Simulation summary

PBEsol run on BaCaTi2O6 [P4/mmm], P4/mmm order with 67% unlike pairs finished: density = 5.140 g/cm^3, ⟨dNN⟩ = 2.111 Å
PBE run on rutile germania [P4₂/mnm] finished: conduction-band effective mass = 0.24 mₑ